DFT results

1. α-cristobalite SiO2(101) with a single-silanol density of 4.9 nm⁻², band of the O-H stretch of weakly hydrogen-bonded OH bonded to Si (the highest in wavenumber of 3 such; 2 modes per cell) at the reacting site after the step Hf-O-H* + ZrCl4 → Hf-O-ZrCl3* + HCl (earlier: HfCl4 binds at O-H and loses Cl as HCl, then H2O replaces the grafted group's Cl with OH, releasing HCl (three times)), cell covering 1.6 square nanometres: PBEsol (remark: not checked against measurements; the product may have lower forms; rough, from few k-points) infrared intensity (per cell, summed over both in-plane directions) 530 km/mol
2. β-Si3N4(10-10) with surface densities of 4.5 nm⁻² for NH2 and 4.5 nm⁻² for NH, band of the Si-N stretch of NH2 bonded to Si (mixed with the motion of the slab's own bonds; 6 modes per cell) at the reacting site before the step N-H* + HfCl4 → N-HfCl3* + HCl, cell covering 1.3 square nanometres: r2SCAN+rVV10 (remark: not checked against measurements) infrared intensity (per cell, field normal to the surface) 220 km/mol